Computed values

Mg6Cd9Bi2Se13 (space group Cm), middle pair by BEEF-vdW (remark: doubtful: it includes the strain energy of another functional's geometry) → interaction energy of the pair (negative for attraction) -0.041 eV